DFT results

GaTeCl in Pnnm, F_Te defect | HSE | transition level (+/−) above Ev 1.47 eV | transition level (+/−) below Ec 1.56 eV
CuNb₃O₈ in P2₁/c, Cl_O defect, site 4e at 0.15 0.07 0.45 | r2SCAN with HSE06 band edges (remark: further charges may be stable) | unpaired-spin count for q = +1 0.00 | unpaired-spin count for q = 0 1
CaSn₂O₄(110) surface in Imma, top layer a half layer of Sn, then O, from the bulk band edges | r²SCAN | electron affinity (EA) 2.48 eV
Tl₂Te₂O₅ in P2₁/c | HSE | computed monolayer band gap 4.28 eV
BaGa2Se4 in Cccm, Ga vacancy | r2SCAN+rVV10 with HSE06 band edges | unpaired-spin count for q = +2 1 | unpaired-spin count for q = +1 0.00 | unpaired-spin count for q = 0 1 | unpaired-spin count for q = -1 0.00 | unpaired-spin count for q = -2 1 | unpaired-spin count for q = -3 0.00
LiYbAlF6 in P-31c | r²SCAN | Al–F nearest-neighbor distance 1.81 Å | Li–F nearest-neighbor distance 2.00 Å | Yb–F nearest-neighbor distance 2.33 Å
RhPSe in P2₁3, V_Rh defect | r2SCAN with HSE06 band edges (remark: further charges may be stable) | acceptor level (0/−) above Ev 0.98 eV | acceptor level (0/−) below Ec 0.87 eV | double acceptor level (−/2−) above Ev 1.11 eV | double acceptor level (−/2−) below Ec 0.74 eV | triple acceptor level (2−/3−) above Ev 1.31 eV | triple acceptor level (2−/3−) below Ec 0.54 eV
MnPt in P4/mmm, dilute Ag solute | r²SCAN (remark: it replaces Mn; with a chemical potential of -1.23 eV for the replaced atom) | ΔH_sol (elemental solute reference) 0.08 eV
wolframite-type ScTaO₄, F_O defect, site 4g at 0.24 0.12 0.59 | r2SCAN with HSE06 band edges | no-phonon line energy for hole trapping by the defect in charge state 0 4.67 eV | dFC (hole capture, initial charge state 0) 1.00 eV | ⟨ħω⟩ (h⁺ capture, initial q = 0) 81 meV | Huang–Rhys factor S (lower bound, hole capture, q = 0) 12.3 | classical barrier height Eb for nonradiative h⁺ capture at q = 0 3.37 eV | peak photon energy emitted if hole capture by the 0 charge state is radiative 3.67 eV
CoMn₃O₈ in R3̄m | r2SCAN+U+rVV10 | energy of exfoliation 21.7 meV/Å² | exfoliation energy 51 meV/atom | monolayer ionization energy 8.82 eV | 1L electron affinity 6.85 eV
Ag₃CuIn₄Te₈(001) surface in P4̄, top layer a half layer of AgIn, then 2 Te, AgIn, 2 Te and CuIn, from the bulk band edges | HSE | electron affinity (EA) 4.18 eV
Ti2WO6 in P-31m, (0001) surface, ending in half a plane of W over 3 O | r²SCAN | magnetization integrated within the sphere around each topmost W atom 0.84 μB | magnetization integrated within the sphere around each topmost Ti atom 0.12 μB
Mg3SbN in Pm-3m, (210) surface, ending in half a plane of MgSb over Mg2N, from the bulk band edges | HSE | electron affinity (EA) 3.22 eV
RbPt₂S₃ in R3̄m, Cl_S defect | r2SCAN with HSE06 band edges | no-phonon line energy for hole trapping by the defect in charge state 0 1.19 eV | dFC (hole capture, initial charge state 0) 0.49 eV | ⟨ħω⟩ (h⁺ capture, initial q = 0) 24 meV | Huang–Rhys factor S (lower bound, hole capture, q = 0) 20.6 | classical barrier height Eb for nonradiative h⁺ capture at q = 0 0.25 eV | peak photon energy emitted if hole capture by the 0 charge state is radiative 0.70 eV
AgRu(SO4)2 in C2/m, (10-1) surface, ending in O over 3 O | r²SCAN | surface energy per unit area 0.46 J/m^2
BaCaCuAl in R3m | r2SCAN+rVV10 | computed monolayer band gap 0.00 eV
Ag2PdF4 in I4/mmm, (101) surface, ending in AgF2 over Pd | r²SCAN | outward relaxation of surface F atoms relative to the slab center 0.01 Å | outward relaxation of surface Ag atoms relative to the slab center -0.16 Å
ordered ZnSe₀.₅S₀.₅ in R3m, Sᵢ defect | HSE | donor level (+/0) above Ev 0.22 eV | donor level (+/0) below Ec 2.39 eV
Ca2PdO4 in Pbam, Pd vacancy, in equilibrium with the phases into which the crystal would decompose | r2SCAN with HSE06 band edges (remark: further charges may be stable) | formation energy ΔEf with the Fermi level at the center of the bandgap 5.03 eV
RbFeP₂O₇(010) surface in P2₁/c, top layer a half layer of O, then O, O, O, FePO, P, Rb, O, O, O, O, Rb, P, FePO, O, O, O and 2 O | r2SCAN+U | E − E_VBM of occupied surface states 0.51 eV | depth of empty surface states below the conduction band minimum 0.40 eV | directionally averaged tensile surface stress 1.3 N/m
CuAl₀.₁₂₅In₀.₈₇₅Se₂ in I4̄2d, chemically disordered alloy | HSE | computed fundamental gap including spin–orbit effects 0.87 eV | computed Eg bowing factor 0.30 eV
Th₂S₅ in Pbcn, V_Th defect | r2SCAN with HSE06 band edges (remark: further charges may be stable) | unpaired-spin count for q = +2 0.00 | unpaired-spin count for q = 0 0.00 | unpaired-spin count for q = -1 1 | unpaired-spin count for q = -4 0.00
LaInO₃(101̄0) surface in P6₃/mmc, top layer InO₂, then La₂O₂ | r²SCAN | computed surface gap 2.38 eV
C₁₈H₁₀FeN₆Pd in Pnnm | r2SCAN+rVV10 | energy of exfoliation 25.3 meV/Å² | exfoliation energy 35 meV/atom | monolayer ionization energy 3.92 eV | 1L electron affinity 1.99 eV